DFT results

formula & symmetry & system & method & remark & result \\
\hline
Cd5ZnS6 & Pm & Al substituting for Cd (site 1 of 5), 1 in 20 & PBEsol & doubtful & substitution energy E_sub -0.01 eV \\
triclinic Pb7STe6 & P-1 & neutral lead vacancy defect (site 2 of 4), 28-atom supercell, elemental reference states & r²SCAN+rVV10 & - & formation enthalpy 2.33 eV \\
rhombohedral Co2AgSn4 & R-3m & - & PBEsol & - & C33 175.3 GPa; C44 53.76 GPa; ν (Hill average) 0.310; polycrystalline P-wave velocity 4.338 km/s; S-wave velocity of the polycrystalline material 2.275 km/s; Debye characteristic temperature from elastic data 283.3 K \\
Ir3Pt & P4/mmm & - & AM05 & - & density of states N(E) averaged over approximately EF ± 0.4 eV 1.078 states/eV per atom \\
Li4LaSb3O8 & I4mm & - & HSE06 & - & electron band mass 0.24 m_e \\
NbV2Ru6Zn3 & Immm & - & AM05 & - & density of states N(E) averaged over approximately EF ± 0.4 eV 0.832 states/eV per atom \\
(100)-oriented tetragonal Ba2AgSbO6 surface & I4/m & t_film = 8.4 Å & MS0 & - & E_vac − E_VBM 5.68 eV \\
rhombohedral Hf4InTe8 & R-3m & neutral hafnium vacancy defect (site 2 of 2), supercell size: 26 atoms & r2SCAN & - & density of states N(E) averaged over approximately EF ± 0.4 eV 0.357 states/eV per atom \\